First-principles data

Pr3HoO6 (Ia-3), substitutional calcium impurity at the praseodymium site by derived from HSE06, and from the study of a defect (r²SCAN, against HSE06's band edges, with one trapped carrier's self-interaction removed) (remark: 4f levels left out) => ΔE between dopant acceptor level EA and nearest band edge 1.02 eV